{"compound": "clean TiN (100) facet", "system": "reaction [C4H9S]* + RuCp2 → C5H5* + [C4H9S]Ru(C5H5) (RuCp2 = bis(cyclopentadienyl)ruthenium) at a full inhibitor layer of butanethiol (bound by BuSH → C4H9S* + ½ H2; 5.6 per nm²), less one molecule per cell,, surface cell area 1.78 nm²", "method": "rev-vdW-DF2//r2SCAN+rVV10", "remark": "not checked against measurements; from a constrained structure, not a true saddle; the reference layer relaxed to a lower form", "transition-state energy (relative to the separated reactants) [eV]": 4.26, "activation barrier (from the adsorbed state) [eV]": 4.72}
{"compound": "bare W(110)", "system": "reaction Hf(NMe2)4 → C8H23HfN4* + H* (by C-H scission; Hf(NMe2)4 = tetrakis(dimethylamido)hafnium) at a full inhibitor layer of methanesulfonic acid (bound by MeSO3H → CH3SO3* + ½ H2; 6.1 per nm²), less one molecule per cell,, 1.48 nm² cell, gas at 10 Pa", "method": "transition-state theory on r2SCAN+rVV10", "remark": "not checked against measurements; a lower path may exist; an unconfirmed saddle; its electronic state is in doubt; the inhibitors move aside, over an unknown barrier; with estimated vibrations", "Arrhenius activation energy of the reaction from the adsorbed state (250 °C) [eV]": 1.48, "log10 of the prefactor of the reaction from the adsorbed state in s⁻¹ (250 °C)": 8.5, "log10 of the rate constant of the reaction from the adsorbed state in s⁻¹ (250 °C)": -5.8}